DFT results

When Si₂Cl₆ adsorbed on the clean InP(110) surface (coverage 0.68 per nm², reacted: split into Si2Cl5 (on P) and Cl (on In), 1 Si-Cl bond opened) is calculated with ωB97M-V//r2SCAN+rVV10 (remark: the same calculation in r2SCAN+rVV10 missed its lab check; other products may be lower), the energy change on reactive adsorption of the gas-phase molecule (negative if exothermic) is -1.87 eV.
When an O atom (neighbours Ga at 1.84 Å (which has 4 O), Zn at 1.90 Å (3 O), Zn at 1.93 Å (4 O); 2.49 Å from the defect) at an O vacancy holding one H (charge +1; as H on metal; the missing O was bonded to 1 Ga and 3 Zn; nearest metals Zn at 1.5 Å, Zn at 2.1 Å, Zn at 2.1 Å, Ga at 2.4 Å and Zn at 3.4 Å) in amorphous Ga-Zn oxide (Ga:Zn = 1:5) is calculated with HSE06 ΔSCF on r2SCAN geometries (remark: not checked against measurements; a learned potential made the glass; without the cell's charged background, about 0.2 eV higher per unit of positive charge), the O 1s BE shift vs. mean O BE of the defect-free film is 0.11 eV.